(010) AgRbS3 surface (C2/c, monoclinic)
functional: r2SCAN
surface energy: 0.10 J/m²

(001) CHf6N2 surface (P-31m, trigonal)
functional: r2SCAN
surface energy: 2.18 J/m²

(100) AgGa3N20O56 surface (P1, triclinic)
functional: r2SCAN+rVV10
remark: perhaps lowered by a distortion
surface energy: 0.20 J/m²

(121) digallium pentatelluride surface (I4/m, tetragonal)
functional: r2SCAN
surface energy: 0.24 J/m²

(210) Ge5La4Si2 surface (P2/m, monoclinic)
functional: r2SCAN
surface energy: 0.75 J/m²

HfZr2Rh3 (Cmcm), (010) surface
functional: r2SCAN+rVV10
surface energy: 1.86 J/m²

Li2CdSnS4 (Pmn21), (230) surface
functional: r2SCAN
surface energy: 0.33 J/m²

(10-14) CNZr2 surface (R-3m, rhombohedral)
functional: r2SCAN+rVV10
surface energy: 1.87 J/m²